Computed values

[GGA-PBE] Ga4Sb3As in P-43m, No. 215: density of states within about 0.4 eV of the Fermi energy = 0.045 states/eV per atom, mixing enthalpy with respect to F-43m GaAs and F-43m GaSb = 21.41 meV per atom
[GGA-PBEsol] TaWO4 in Cmmm: density of states within about 0.4 eV of the Fermi energy = 0.423 states/eV per atom
[r²SCAN] TaNbCN in R3m, neutral O interstitial, 28-atom cell: density of states within about 0.4 eV of the Fermi energy = 0.290 states/eV per atom
[GGA-PBEsol] W3MoSi8 in C2/m, No. 12, point defect H_i[0], 36-atom simulation cell: density of states within about 0.4 eV of the Fermi energy = 0.135 states/eV per atom